Computed values

With r2SCAN meta-GGA, we obtain for La3Zn3Ge2SbO14 in #150 a mean Bader basin volume (La) of 19.3 Å³, a mean Bader basin volume (Zn) of 9.8 Å³, a mean Bader basin volume (Ge) of 8.3 Å³, a mean Bader basin volume (Sb) of 9.0 Å³ and a mean Bader basin volume (O) of 14.4 Å³.